Calculated properties

amorphous Ga-Zn oxide (Ga:Zn = 5:1), Ga atom (neighbours O at 1.86, 1.87 and 1.88 Å; H at 1.55 Å; nearest metal Ga at 2.81 Å; 1.55 Å from the defect) at an O vacancy holding one H (charge +1; as H on metal; the missing O was bonded to 3 Ga; nearest metals Ga at 2.0 Å, Ga at 2.4 Å, Ga at 2.5 Å, Ga at 3.1 Å and Zn at 3.5 Å)
functional: r2SCAN ΔSCF
remark: not checked against measurements; a learned potential made the glass; without the cell's charged background, about 0.2 eV higher per unit of positive charge
ΔBE(Ga 2p) relative to the Ga mean in the defect-free film: -0.13 eV

gaseous PtCl2, name: platinum dichloride
functional: binary-encounter-Bethe (BEB) theory on Hartree-Fock orbitals with an ωB97M-V threshold
remark: not checked against measurements; Hartree-Fock's electronic state may differ from DFT's
12 eV total electron ionisation (EI) cross-section: 0.0726 Å²
15 eV total electron ionisation (EI) cross-section: 1.05 Å²
20 eV total electron ionisation (EI) cross-section: 3.59 Å²
30 eV total electron ionisation (EI) cross-section: 7.10 Å²
50 eV total electron ionisation (EI) cross-section: 10.0 Å²
70 eV total electron ionisation (EI) cross-section: 10.6 Å²

Ba3Pt4Al4 (Cmcm), r2SCAN-relaxed structure, b < a < c
functional: LAK
ρλ along the a axis at constant λ: 26.5 ×10⁻¹⁶ Ω m²
product of bulk resistivity and electron mean free path for current along b, with constant mean free path: 35.7 ×10⁻¹⁶ Ω m²
resistivity–mean free path product for transport along c, constant-λ approximation: 24.5 ×10⁻¹⁶ Ω m²
resistivity times electron mean free path (same λ for all states, from the directional mean of the conductivity): 28.2 ×10⁻¹⁶ Ω m²

MeSH adsorbed on Si(100)-(2×1), with one H on each dimer atom, adsorbed as the whole molecule, 0.85 per square nanometre
functional: rev-vdW-DF2//r2SCAN+rVV10
remark: not checked against measurements
E_ads (negative for stable adsorption): -0.25 eV

SiH2I_ads → SiHI_ads + H_ads on silicon-terminated NiSi2(111)
functional: RPBE//rev-vdW-DF2
remark: not checked against measurements
ΔE_rxn (species adsorbed separately): 0.12 eV

a free-standing (001) film of 4 cation layers cut from tetragonal (P42/nmc) HfO2, indexed on a 3.6 × 3.6 × 5.2 Å cell, bare
functional: one-shot HSE06 on r2SCAN+rVV10 orbitals and geometries
remark: this method missed its lab check; it may have no barrier to the lower form; only metastable; the k-mesh can miss a band edge
average bulk-referenced IP of the two surfaces: 8.90 eV

CH3C(CH2)CH2 + O → CH3C(CH)CH2 + OH reaction with all species adsorbed on W(110)
functional: harmonic transition-state theory on optB88-vdW//rev-vdW-DF2
remark: the same calculation in rev-vdW-DF2 missed its lab check on barriers
log10 of the forward rate coefficient in s⁻¹ per surface site at 200 °C, for unit coverages of the reactants: -1.2
log10 of the forward rate coefficient in s⁻¹ per surface site at 300 °C, for unit coverages of the reactants: 1.3
log10 of the forward rate coefficient in s⁻¹ per surface site at 400 °C, for unit coverages of the reactants: 3.1
log10 of the backward rate constant in site⁻¹ s⁻¹ at 300 °C and unit coverages: 8.2

interstitial hydrogen near the 4H-SiC(1-100)/SiO2 interface, d = 5.6 Å from interface 2 into a-SiO2, bonding: 1 O (q = +1), 1 Si (q = -1)
functional: DFT-HSE06
remark: one site in one model; a metastable level; the H stays a proton, with its electrons on the stack's own atoms; this method missed its lab check; includes rebonding
ΔQ (+1/0): 7.7 amu^½ Å